formula & symmetry & system & functional & result \\
\hline
MnFe2Ni2 & I4mm & - & vdW-DF2 & density of states within about 0.4 eV of the Fermi energy 1.331 states/eV per atom; near-EF spin polarization 2.17 %; maximum site-projected spin moment 2.402 μ_B \\
PdNiGeSi & Pmc21 & Pt substituting for Ni, 1 in 8 & GGA-PBEsol & density of states within about 0.4 eV of the Fermi energy 0.288 states/eV per atom \\